- cubic MoCr2 (Fd-3m, #227): r²SCAN+rVV10, from the Fermi surface mean plasma frequency 3.45 eV
- rhombohedral MgTaN2 (R-3m, #166): r²SCAN, from the Fermi surface mean plasma frequency 5.72 eV
- orthorhombic Li3MgGe (Cmcm, #63): r²SCAN+rVV10, from the Fermi surface mean plasma frequency 3.69 eV
- cubic MgAg2In (Fm-3m, #225): r²SCAN, from the Fermi surface mean plasma frequency 7.84 eV
- ZrTi2N (Cmmm): r²SCAN, from the Fermi surface mean plasma frequency 3.55 eV
- hexagonal aluminum diboride (P6/mmm, #191): r²SCAN, from the Fermi surface mean plasma frequency 9.17 eV
- hexagonal Hf2GaC (P63/mmc, #194): r²SCAN, from the Fermi surface mean plasma frequency 4.26 eV
- tetragonal HfSiAs (P4/nmm, #129): r²SCAN+rVV10, from the Fermi surface mean plasma frequency 5.28 eV
- hexagonal TaRu5 (P-62m, #189): r²SCAN, from the Fermi surface mean plasma frequency 4.93 eV
- D024 TiPd3 (P63/mmc): r²SCAN, from the Fermi surface mean plasma frequency 2.39 eV
- tetragonal SrTa4O6 (P4/mmm, #123): r²SCAN, from the Fermi surface mean plasma frequency 3.29 eV
- Sc5As2Se4 (C2/m): r²SCAN+rVV10, from the Fermi surface mean plasma frequency 2.93 eV
- Hf3NbN4 (R-3m): r²SCAN, from the Fermi surface mean plasma frequency 7.52 eV
- Hf3GaN (Cmcm): r²SCAN, from the Fermi surface mean plasma frequency 4.09 eV
- tetragonal ZrNb3C4 (I4/mmm, #139): r²SCAN, from the Fermi surface mean plasma frequency 6.18 eV
- β-diniobium nitride: r²SCAN+rVV10, from the Fermi surface mean plasma frequency 3.91 eV
- tetragonal LiZrAs (P4/nmm, #129): r²SCAN+D4, from the Fermi surface mean plasma frequency 3.06 eV
- monoclinic Sr2CaSbO6 (P21/c, #14): r²SCAN, from the Fermi surface mean plasma frequency 0.62 eV
- orthorhombic HoPtAl (Pnma, #62): r²SCAN, from the Fermi surface mean plasma frequency 3.64 eV
- orthorhombic ScPtAl (Pnma, #62): r²SCAN, from the Fermi surface mean plasma frequency 3.74 eV
- hexagonal Ti2CdC (P63/mmc, #194): r²SCAN, from the Fermi surface mean plasma frequency 4.16 eV
- rhombohedral Mg2NiZn3 (R-3m, #166): r²SCAN, from the Fermi surface mean plasma frequency 5.68 eV
- monoclinic InSn4Bi (C2/m, #12): r²SCAN, from the Fermi surface mean plasma frequency 8.44 eV
- rhombohedral Hf3NbC4 (R-3m, #166): r²SCAN, from the Fermi surface mean plasma frequency 4.24 eV